We ran r²SCAN+rVV10 on Cs8As2Te (space group Immm) and found that its Bader partial charge averaged over Cs sites is 0.65 e, its Bader partial charge averaged over As sites is -1.87 e and its Bader partial charge averaged over Te sites is -1.46 e.

When Pd4PtSn (space group Cmmm) is calculated with r2SCAN, the Drude plasma frequency is 4.46 eV, the root-mean-square Fermi velocity is 4.69 ×10⁵ m/s, the ρ0 × λ is 12.5 ×10⁻¹⁶ Ω m², the ωp,min is 3.26 eV, the largest principal plasma frequency is 5.24 eV and the ρλ product along the best axis is 8.98 ×10⁻¹⁶ Ω m².

When Cs2InNpBr6 (space group Pmmn) is calculated with r²SCAN+U, the modulus of the indium nuclear quadrupole coupling e²Qq/h is 28.0 MHz and the highest pure quadrupole resonance frequency of indium is 4.49 MHz.

We ran r2SCAN on ZrNi4Sb (space group No. 216) and found that its magnitude of ms(Ni) with SOC is 0.35 μ_B and its total spin mag. moment incl. SO coupling is 1.06 μB per formula unit.

We ran r²SCAN+rVV10 on cadmium hydrazinium sulfate (space group No. 2) and found that its shear modulus is 17.3 GPa, its elastic modulus (E) is 45.6 GPa, its Poisson's ratio is 0.32, its crystal density is 2.76 g/cc, its B is 40.1 GPa and its universal anisotropy factor AU is 1.9.

When BaPdBiSb (space group No. 63) is calculated with r²SCAN+rVV10, the Bader partial charge averaged over Ba sites is 1.29 e, the Bader partial charge averaged over Pd sites is -0.65 e, the Bader partial charge averaged over Bi sites is -0.04 e and the Bader partial charge averaged over Sb sites is -0.61 e.

When CaPd2Zn3 (space group P6/mmm) is calculated with r2SCAN, the imaginary dielectric function ε2 (interband only) at 0.5 eV is 75, the imaginary dielectric function ε2 (interband only) at 0.75 eV is 35, the imaginary dielectric function ε2 (interband only) at 1 eV is 22, the imaginary dielectric function ε2 (interband only) at 1.25 eV is 21, the imaginary dielectric function ε2 (interband only) at 1.5 eV is 19 and the imaginary dielectric function ε2 (interband only) at 2 eV is 8.3.

When Ag2FeF8 (space group No. 164) is calculated with r²SCAN+U, the first-neighbor distance r(Fe–F) is 1.85 Å and the first-neighbor distance r(Ag–F) is 2.07 Å.

When Tl2Tm2PaSe6 (space group No. 12) is calculated with r²SCAN+rVV10, the first-neighbor distance r(Tm–Se) is 2.82 Å, the first-neighbor distance r(Pa–Se) is 2.86 Å and the first-neighbor distance r(Tl–Se) is 3.28 Å.

When NaBiWO4(SeO4) (space group No. 82) is calculated with r2SCAN, the shear modulus is 32.9 GPa, the elastic modulus (E) is 87.1 GPa, the Poisson's ratio is 0.32, the crystal density is 6.61 g/cc, the B is 81.2 GPa and the universal anisotropy factor AU is 0.40.

We ran r²SCAN shifted to the HSE06 gap on SrBeAsH (space group No. 156) and found that its ordinary index no at 589 nm (E ⊥ c) is 3.07 and its nc(589 nm) is 2.88.

We ran r2SCAN on La4Ir2S (space group No. 12) and found that its Bader partial charge averaged over La sites is 1.37 e, its Bader partial charge averaged over Ir sites is -2.00 e and its Bader partial charge averaged over S sites is -1.48 e.